{"compound": "Al2O3 on 4H-SiC(0001)", "system": "O atom (bonded to 1 C at 1.44 Å and 1 Al at 1.75 Å with an angle of 138°; 2.4 Å from the defect's centre; 0.5 Å into the amorphous Al2O3 from the interface at the C face (000-1) of 4H-SiC) at an O vacancy (charge -1; spin moment 1 μB; 1.8 Å into the amorphous Al2O3 from the interface at the C face (000-1) of 4H-SiC) in a stack", "method": "PBEsol ΔSCF on HSE06 geometries", "remark": "atoms' shifts narrowly missed their lab check; one small model of the interface; the mean of any spin-split line", "XPS binding-energy shift of O 1s from the same atom's defect-free value [eV]": -0.29}
{"compound": "SiH2Cl2* → SiH2Cl* + Cl* on Br-precovered, Si-terminated tetragonal WSi2(112) (6.4 Br/nm²)", "system": "1.24 nm² cell", "method": "optB88-vdW//rev-vdW-DF2", "remark": "the same calculation in rev-vdW-DF2 missed its lab check on clean surfaces' barriers; the surface itself rearranges; an adsorbed state may be short-lived; the layer has a lower arrangement that the search missed", "activation energy from the adsorbed reactant [eV]": 2.02}
{"compound": "diffusion of tungsten along the Σ3 (111)[1-10] symmetrical tilt grain boundary in body-centered cubic molybdenum", "method": "RPBE", "remark": "the same calculation in r2SCAN missed its lab check", "Em of the W–vacancy complex on Mo sites, ∥ [1-10] [eV]": 1.23, "Em of the W–vacancy complex on Mo sites, ∥ [11-2] [eV]": 1.23, "migration activation energy Em of interstitial(cy) W parallel to [1-10] [eV]": 1.36, "migration activation energy Em of interstitial(cy) W parallel to [11-2] [eV]": 1.37}
{"compound": "2H-MoSe2", "space_group": "P63/mmc", "system": "Pt on Mo's site", "method": "r2SCAN+rVV10 with HSE06 band edges", "remark": "such peaks were too low in GaN", "peak photon energy emitted if electron capture by the 0 charge state is radiative [eV]": 0.55}
{"compound": "T-phase (P42/nmc) HfO2 (110) film with 6 layers of metal ions and vacuum on both sides", "system": "indexed on a 3.6 × 3.6 × 5.2 Å cell, with 1 × (O replaced by NH) on each face per 26 Å² cell", "method": "LDA on r2SCAN+rVV10 geometries", "remark": "not checked against measurements; the film left that phase as it relaxed, and what it became depends on the search", "area-normalized excess energy ΔE/2A (average of both faces, relative to the crystal and free NH3 and H2O at 0 K) [J/m²]": 2.140}
{"compound": "AlN(0001), with NH2 on three in four of the top Al atoms and NH3 on the rest", "system": "band of the wag of NH2 bonded to Al (mixed with the rock of NH2 bonded to Al; Al-N stretch of NH2 bonded to Al; the highest in wavenumber of 4 such; one mode per cell), 1.0 nm² cell", "method": "r2SCAN+rVV10", "remark": "the slab has an unscreened polarization field", "fraction of the band's vibrational character from the assigned motion [%]": 35}
{"compound": "MgZnO2 (Pmc2₁) with 6.25% Ce substitution for Mg (1.3×10²¹ cm⁻³)", "system": "ordered alloy, periodic array of neutral dopants, at the undoped r2SCAN lattice", "method": "r²SCAN", "remark": "not checked against measurements; dopant states pin the Fermi level, so the carrier count is an estimate", "difference in Fermi level depth in the conduction band (with SOC minus without, undoped host, rigid bands, equal electron count) [eV]": 0.000}
{"compound": "the reaction AlH(CH3)2* → AlH(CH3)* + CH3* on Al/Sc-terminated Al3Sc(111) precovered with 2.5 Me-amd per nm²", "system": "2.03 nm² cell, Me-amd: N,N'-dimethylacetamidinate", "method": "rev-vdW-DF2", "remark": "this method missed its lab check on clean surfaces' barriers; the barrier may be too high, as the path starts above the reactants' lowest state; the surface itself rearranges; the layer rearranges into a higher form than its reference, and a lower one may exist", "activation energy from the adsorbed reactant [eV]": 0.81, "reverse activation barrier from the separately adsorbed products [eV]": 0.68, "transition-state energy referenced to the vapour-phase reactant [eV]": -0.82}
{"compound": "wurtzite GaN", "system": "complex of a fluorine atom occupying a nitrogen lattice site and a beryllium atom occupying a gallium lattice site (F_N–Be_Ga), charge -1, C1 but nearly Cs symmetry, local vibrational mode: the 3rd highest of 4, in a phonon gap", "method": "r²SCAN", "remark": "its lab check passed, but had no case like this", "harmonic ¹⁴N → ¹⁵N isotope shift for an N atom 1.83 Å from the defect Be atom [cm^-1]": -4.3}
{"compound": "silicon (110) passivated with hydrogen except at the sites involved", "system": "reaction Ga(CH3)2* + H* → GaCH3* + CH4(g) (elimination from an adsorbed fragment; the group's CH3 leaves with the other site's H) at two bonded surface atoms (Ge-Ga(CH3)2 and Ge-H), 1.25 nm² cell", "method": "HSE06-D3(BJ)//r2SCAN+rVV10", "remark": "its k-points omit Γ, so the gap may be too wide", "slab LUMO energy relative to vacuum after the reaction step (any gaseous product removed) [eV]": -2.72}
{"compound": "HfO2/SiO2/Si0.5Ge0.5(001) (channel strained to Si)", "system": "Si atom (bonded to 4 Si at 2.35 to 2.37 Å; 2.8 Å from the defect's centre; 7.4 Å into the Si0.5Ge0.5 from the Si0.5Ge0.5/SiO2 interface at the channel's upper face) at interstitial H (charge -1; 7.2 Å into the Si0.5Ge0.5 from the Si0.5Ge0.5/SiO2 interface at the channel's upper face) in a stack", "method": "r2SCAN ΔSCF on HSE06 geometries", "remark": "atoms' shifts narrowly missed their lab check; one small model of the interface; the alloy is an ordered stand-in; the frozen core made Si's shifts 12% too large in test molecules", "XPS binding-energy shift of Si 2p from the same atom's defect-free value [eV]": -0.27}
{"compound": "HfZrO4", "space_group": "Pc", "system": "C on O's site next to a vacancy of O, polar orthorhombic phase, Hf and Zr in alternate (001) planes, charge -1, spin 1/2, on the O site with 1 Hf and 2 Zr at a mean 2.11 Å and the O site with 2 Hf and 2 Zr at a mean 2.19 Å, about C1 symmetry, nucleus: Hf with 6 O at 2.09 to 2.29 Å and 1 C at 2.15 Å, 6.35 Å from the atom with the most spin", "method": "PBEsol on HSE06 geometries", "remark": "this charge is never the stable one", "spin-up minus spin-down electron count in the atom's Voronoi cell [electrons]": 0.019}
{"compound": "gas-phase reaction AlH(CH3O)(CH3) + CH3OH → AlH(CH3O)2 + CH4", "method": "ωB97X-D3(BJ)", "length of the newly formed Al–O bond in the first product [angstrom]": 1.69, "MBO of the newly formed Al–O bond in product 1": 1.15, "charge on Al in the first product from Hirshfeld population analysis [e]": 0.63, "H-C distance (new bond, second product) [angstrom]": 1.10, "Mayer bond order of the new H-C bond in the second product": 1.00}
{"compound": "rutile GeO2", "system": "oxygen vacancy defect (Vac_O), net spin 0 μB at charge +2 and 1 μB at charge +1", "method": "r²SCAN", "remark": "one charge is never the lowest (negative U); such barriers missed their lab check, and real ones can be far lower", "classical activation energy for hole capture at charge +1, from the CC diagram [eV]": 0.04}
{"compound": "HfSiO4 in the amorphous state", "system": "reaction Hf-O + H2S → Hf-SH + H-O of one molecule with one Hf-O bond, at one 2.02 Å bond picked as typical, with the attacked Hf bonded to 6 O, and the leaving O to 3 Hf at angles of 113° and 147° to the bond", "method": "transition-state theory on r2SCAN+rVV10", "remark": "not checked against measurements; a learned potential made the glass; other bonds change too; the search is unsure in glasses with a metal; includes the molecule's move from another atom, where it may react more easily; the attacked bond doesn't fully break; no tunnelling or back reaction", "intrinsic rate constant at 400 °C with the molecule in place at the bond (log10 of the value in s⁻¹)": 6.6, "intrinsic rate constant at 900 °C with the molecule in place at the bond (log10 of the value in s⁻¹)": 9.3}
{"compound": "amorphous In-Ga-Zn oxide (In:Ga:Zn = 2:3:1)", "system": "O atom (bonded to 2 Ga and 1 Zn; 2.56 Å from the defect) at an O vacancy holding one H (charge +1; as H on metal; the missing O was bonded to 1 In, 2 Ga and 1 Zn; nearest metals Ga at 2.0 Å, Zn at 2.1 Å, In at 2.3 Å, Ga at 2.4 Å and Ga at 3.4 Å)", "method": "r²SCAN", "remark": "such values missed their lab check; a learned potential made the glass; includes a lasting rearrangement of the glass; the sign means little, as η is near 1", "¹⁷O quadrupolar coupling constant C_Q [MHz]": -4.27, "EFG tensor asymmetry": 0.99}
{"compound": "acidic Sn–N hydrolysis of SnF3-NHSn(OH)3 (oxidized Sn nitride surface cluster) with H3O⁺(aq)", "system": "3 further explicit waters, etchant at 1 mol/L, hydrolysis", "method": "r2SCAN-D4/SMD//B3LYP-D4", "remark": "this method missed its lab check; the change with temperature is unreliable; the metal has fewer neighbors than in many solids, so may react far more easily than its film; the metal may hold too few waters; ωB97M-V's barriers on metals are below measured ones; forms with a further bridge, which can be much lower, were left out", "log₁₀(k_TST/s⁻¹) per bond (80 °C, [etchant] = 1 M)": -0.8, "log₁₀(k_TST/s⁻¹) per bond (160 °C, [etchant] = 1 M)": 1.7}
{"compound": "alpha-Al2O3", "space_group": "R-3c", "system": "beryllium atom occupying an aluminum lattice site (Be_Al), charge +2, spin 3/2, about C3 symmetry", "method": "DD-PBE0 on HSE06 geometries", "N↑ − N↓ summed over all Al atoms [electrons]": -0.06, "N↑ − N↓ summed over all Be atoms [electrons]": -0.01, "N↑ − N↓ summed over all O atoms [electrons]": 3.07}
{"compound": "gaseous ZrF4(NHMe2)", "system": "name: (dimethylamine)tetrafluorozirconium", "method": "G0W0@ωB97X-D3(BJ)//ωB97X-D3(BJ)", "remark": "not checked against measurements", "BE of occupied level 1 (levels counted from the highest, degeneracies grouped) [eV]": 11.6, "BE of occupied level 2 (levels counted from the highest, degeneracies grouped) [eV]": 13.9, "BE of occupied level 3 (levels counted from the highest, degeneracies grouped) [eV]": 14.2, "BE of occupied level 4 (levels counted from the highest, degeneracies grouped) [eV]": 14.2, "BE of occupied level 5 (levels counted from the highest, degeneracies grouped) [eV]": 14.4, "BE of occupied level 6 (levels counted from the highest, degeneracies grouped) [eV]": 14.7}
{"compound": "polar orthorhombic (Pca21) HfO2 with S on 1.56% of the anion sites", "system": "stress-free, Hf32O63S cell", "method": "DFT-LDA", "remark": "not checked against measurements", "Hill bulk modulus, BH [GPa]": 233, "isotropic aggregate shear modulus, (GV + GR)/2 [GPa]": 116}
{"compound": "uncovered Co(0001) surface", "system": "reaction OMe* → O* + CH3* (ligand's decomposition on a metal; following MeOH → OMe* + H), 0.84 nm² cell", "method": "r2SCAN+rVV10", "remark": "not checked against measurements", "reaction energy [eV]": -0.24}
{"compound": "reaction HI* → H* + I* on Ru(0001) precovered with 1.9 chd per nm²", "system": "1.59 nm² cell, chd: 1,3-cyclohexadiene", "method": "optB88-vdW//rev-vdW-DF2", "remark": "the same calculation in rev-vdW-DF2 missed its lab check on clean surfaces' barriers; the saddle is mainly another motion than the bond's breaking; the top lies below the separated reactants or products", "activation energy from the adsorbed reactant [eV]": -0.10, "reverse activation barrier from the separately adsorbed products [eV]": 2.24}
{"compound": "rutile SnO2", "system": "complex of a nitrogen atom occupying an oxygen lattice site and a nitrogen atom occupying an oxygen lattice site (N_O–N_O), charge +2, spin 1, about C1 symmetry, nucleus: Sn with 5 O at 2.00 to 2.06 Å and 1 N at 2.26 Å, 3.17 Å from the atom with the most spin", "method": "HSE", "remark": "the isotropic part lacks core polarization", "principal ¹¹⁹Sn hyperfine coupling constant of smallest magnitude [MHz]": -260, "intermediate-magnitude principal value of the ¹¹⁹Sn hyperfine tensor [MHz]": -262, "principal ¹¹⁹Sn hyperfine coupling constant of largest magnitude [MHz]": -316}
{"compound": "ZnInGaO4", "space_group": "R3m", "system": "Sb on Ga's site, ordered model, neutral, 1e20 defects/cm³", "method": "HSE06 (partly with r2SCAN force constants) + T-matrix and Boltzmann transport", "remark": "the same calculation in r2SCAN missed its lab check; the real, disordered material conducts heat much less well", "average rate of phonon scattering by defects at 0.5 THz from bond-stiffness changes alone [ns⁻¹]": 0.070, "average rate of phonon scattering by defects at 1 THz from bond-stiffness changes alone [ns⁻¹]": 1.9, "average rate of phonon scattering by defects at 1.5 THz from bond-stiffness changes alone [ns⁻¹]": 41}
{"compound": "shorted MIM capacitor with a wurtzite Al0.67Sc0.33N(0001) dielectric and Mo(110) electrodes", "system": "8 cation planes thick, ordered alloy with zigzag chains of the rarer cation, bcc Mo strained to fit the film, single domain, with Y in place of all the outermost cations at its top interface, at the bottom electrode", "method": "PBEsol on r2SCAN+rVV10 geometries", "remark": "the same calculation in r2SCAN+rVV10 missed its lab check; an interface reacted; carriers spilled into the film in r2SCAN+rVV10, so barriers and fields reflect a pinned band edge, not the interface; includes any change in the interface's bonding", "ferroelectric modulation of the electron barrier height (polarisation away from minus towards the electrode) [eV]": -0.51}
{"compound": "Fe atom dissolved interstitially in amorphous HfO2", "system": "charge 0, mean over cells' lowest sites", "method": "r²SCAN", "remark": "a learned potential made the glass; charge or spin leaves the guest in some cells", "Bader charge on the Fe atom [e]": 0.69, "total magnetization [μ_B]": 2.5}
{"compound": "adsorbed NH3 + adsorbed Cl → adsorbed NH2 + adsorbed HCl on Si-terminated Mo5Si3(110)", "method": "RPBE//rev-vdW-DF2", "remark": "not checked against measurements", "ΔEr (each adsorbed species calculated separately) [eV]": 0.85}
{"compound": "rock-salt MgO", "system": "sodium atom occupying a magnesium lattice site (Na_Mg), charge 0, spin 1/2, about Cs symmetry", "method": "r2SCAN on HSE06 geometries", "remark": "HSE06, which gave the structure, may spread the hole too far; its structure isn't quite that of the measured centre", "N↑ − N↓ summed over all Mg atoms [electrons]": -0.04, "N↑ − N↓ summed over all Na atoms [electrons]": 0.00, "N↑ − N↓ summed over all O atoms [electrons]": 1.04}
{"compound": "Ta4N5", "space_group": "I4/m", "system": "H trapped at a vacancy of Ta", "method": "RPBE on rescaled r2SCAN geometries", "remark": "not checked against measurements", "log₁₀(N_vac/N_host) for a trapped H fraction of 0.5 at T = 100 °C": -15.6, "log₁₀(N_vac/N_host) for a trapped H fraction of 0.5 at T = 400 °C": -8.9, "log₁₀(N_vac/N_host) for a trapped H fraction of 0.5 at T = 800 °C": -5.8}
{"compound": "amorphous indium gallium oxide with an atomic In:Ga ratio of 2:1", "system": "O atom (bonded to 3 In and 1 Ga; 3.65 Å from the defect) at interstitial H (charge -1; as H on metal; nearest metals In at 1.8 Å, In at 2.0 Å, Ga at 2.4 Å, Ga at 3.3 Å and Ga at 3.6 Å)", "method": "r²SCAN", "remark": "not checked against measurements; a learned potential made the glass; usually not the lowest form at this charge; without the cell's charged background, about 0.2 eV higher per unit of positive charge; with the core hole its sign may differ", "initial-state O 1s core-level shift (CLS) from the mean O binding energy in the defect-free film [eV]": -0.11, "ΔEB(O 1s, initial state) with respect to the same site in the defect-free cell [eV]": 0.18}
{"compound": "zinc-blende GaP", "space_group": "F-43m", "system": "phosphorus vacancy defect (Vac_P), net spin 0 μB at charge +3 and 1 μB at charge +2", "method": "DD-r2SCAN", "remark": "one charge is never the lowest (negative U); such values missed their lab check", "PL FWHM (0 K, electron capture, initial charge +3) [eV]": 0.15}
{"compound": "monoclinic ZrO2", "system": "complex of a lanthanum atom occupying a zirconium lattice site and a germanium atom occupying a zirconium lattice site (La_Zr–Ge_Zr), charge 0, spin 1/2, about C1 symmetry, nucleus: Zr with 7 O at 2.06 to 2.21 Å, 2.18 Å from the atom with the most spin", "method": "DD-PBE0 on HSE06 geometries", "remark": "a lower, rearranged state exists", "CQ(⁹¹Zr) [MHz]": -25.8, "spin-up minus spin-down electron count in the atom's Voronoi cell [electrons]": -0.006}